First-principles data

When a neutral O vacancy in Ba2CoB6O12 [R-3] (site 18f at 0.05 0.21 0.41, O-rich) is calculated with r2SCAN+U, the formation energy is 6.1 eV.

When a neutral Ag-site vacancy (V_Ag) in silver chromium disulfide (AgCrS2) [R3m] (Ag-rich) is calculated with DFT-r2SCAN, the formation energy is 0.7 eV.

When a neutral O vacancy in Gd5Ru2O12 [C2/m] (site 4i at 0.0 0 0.69, O-rich) is calculated with DFT-r2SCAN, the formation energy is 3.7 eV.

When a neutral Ti vacancy in TiGeSi [C2/c] (Ti-rich) is calculated with DFT-r2SCAN, the formation energy is 3.6 eV.

We ran r2SCAN+U on a neutral Sr vacancy in SrCrSi4O10 [P4/ncc] (Sr-rich) and found that its formation energy is 8.0 eV.

We ran DFT-r2SCAN on a neutral Si-site vacancy (V_Si) in Sm3Si2O6Cl5 [C2/m] (Si-rich) and found that its formation energy is 13.0 eV.

We ran DFT-r2SCAN on a neutral O-site vacancy (V_O) in delafossite copper indium oxide (O-rich) and found that its formation energy is 4.2 eV.

When a neutral Yb-site vacancy (V_Yb) in Mn2YbSi2 [I4/mmm] (Yb-rich) is calculated with DFT-r2SCAN, the formation energy is 3.9 eV.